Calculated properties

With r2SCAN+rVV10, we obtain for the ligand transfer F* + Hhfac → hfac* + HF, which hands hfac to a top La atom (originally bonded to 9 F) on LaF₃(0001) (1.33 nm² surface cell) (remark: the saddle may be that of another motion) an O-La separation at the saddle point (bond formed in the reaction) of 2.52 Å, a H-F separation at the saddle point (bond formed in the reaction) of 0.94 Å, a H-O separation at the saddle point (bond broken in the reaction) of 2.34 Å, a F-La distance at the transition state, a bond that the reaction breaks, shorter of two of 2.57 Å, a F-La distance at the transition state, a bond that the reaction breaks, longer of two of 4.97 Å and a lower bound on the magnitude of the transition-state imaginary frequency of 127 1/cm.